Computed values

| Crystal | Symmetry | Case | Method | Result |
|---|---|---|---|---|
| ErNbMo<sub>4</sub> | F-43m | - | PET-OMat-S (machine-learned potential) | ΔH<sub>f</sub> 0.1 eV/atom |
| InBSb<sub>2</sub> | P3m1 | biaxial ε<sub>∥</sub> = -0.8%, (11-20) plane | MACE-MPA-0 (machine-learned potential) | elastic strain energy 0.942 meV atom⁻¹; ⟨σ<sub>∥</sub>⟩ (tension positive) -0.726 GPa |
| GeSiCSn | Cm | biaxial ε<sub>∥</sub> = +3%, (001) plane | GGA-PBE | atomic volume 20 Å3/atom |
| TiCoNi<sub>2</sub>Al<sub>2</sub> | P3m1 | biaxial ε<sub>∥</sub> = +3%, (0001) plane | GGA-PBE | perpendicular strain ε<sub>⊥</sub> along the (0001) normal -1.574 % |